DFT results

formula & space group & case & functional & strain-induced change in total energy [meV/atom] & mean in-plane stress σ_∥ (positive = tensile) [GPa] \\
\hline
Cs5H3F2 & C2/m & (001) in-plane biaxial strain of +2.4% & r2SCAN+D4 & 2.950 & 0.651 \\